Simulation summary

Within r2SCAN on HSE06 geometries, Cr replacing Ge (CrGe) in tetragonal germanium(IV) oxide (charge -1, spin 3/2, about D2h symmetry, nucleus: Ge with 6 O at 1.84 to 1.92 Å, 2.86 Å from the atom with the most spin, mean of 2 alike) is found to have a quadrupole coupling eQVzz/h of ⁷³Ge of -22.8 MHz and a net spin on the atom (in its Voronoi cell) of 0.007 electrons.